Simulation summary

compound & symmetry & system & theory & result \\
\hline
ZrTaMo2S8 & No. 187 & S-site Se (site 1 of 4), 1 in 32 & r2SCAN+D3(BJ) & substitution energy 0.58 eV \\
Ba2MgBi2 & No. 36 & (110) facet, 14.4 Å film & r2SCAN meta-GGA & ionization energy 2.84 eV \\
Cd3Hg2Zn2S7 & R3m & - & r2SCAN+rVV10 & calculated widest gap near the Fermi level 0.641 eV; calculated gap between filled and empty levels 0.641 eV \\
Co5Pd3 & No. 139 & Co-site Ni (next to 8 Co and 4 Pd), 20% Ni & rev-vdW-DF2 & density of states within about 0.4 eV of the Fermi level 1.217 states/eV per atom; spin polarisation near the Fermi level -72.23 %; net spin moment of the cell 8.874 μB; largest spin moment on one atom 1.791 μB \\
antifluorite Li2O & - & (110) facet, 8.1 Å film & MACE-MPA-0 (machine-learned potential) & surface energy 0.88 J/m2 \\
La5AgZn4 & No. 123 & - & PET-OMat-S (machine-learned potential) & formation energy -0.32 eV/atom \\
NaSe & No. 194 & (11-20) facet, 11.6 Å film & r2SCAN meta-GGA & ionization energy 4.41 eV \\
Ba2Pd4ZnAs3 & No. 115 & neutral Zn on the As site (4-fold site), 30-atom cell, from the pure elements & DFT (PBEsol) & formation energy 1.05 eV \\